copper zirconium telluride CuZr₄Te₈ (F4̄3m) by r²SCAN -> mean atomic volume 30 Å³/atom
silver sulfide AgS₂ (Pa3̄) by HSE06 -> mean atomic volume 20 Å³/atom
Li2BaSiS4 (I-42m) by r²SCAN -> mean atomic volume 22 Å³/atom
In₂S₂Te (Cmc2₁) by r2SCAN+rVV10 -> mean atomic volume 29 Å³/atom
B₁₂O₅₄RhS₁₁ (P1) by r2SCAN+rVV10 -> mean atomic volume 11 Å³/atom
zinc-blende AlP (F-43m) by B3LYP -> mean atomic volume 21 Å³/atom
Ba3MoN4 (Pbca) by r²SCAN -> mean atomic volume 22 Å³/atom
NdNiGe3 (Cmmm) by r²SCAN -> mean atomic volume 19 Å³/atom
intermetallic La₂₇WPt₁₇ (P1) by r²SCAN -> mean atomic volume 28 Å³/atom
lutetium scandium tungsten nitride LuSc₁₅W₁₆N₄₈ (R3) by r2SCANh -> mean atomic volume 12 Å³/atom
Dy2Zr2O7 (Fd-3m) by r²SCAN -> mean atomic volume 13 Å³/atom
Ti3N2 (R-3c) by r2SCAN+rVV10 -> mean atomic volume 11 Å³/atom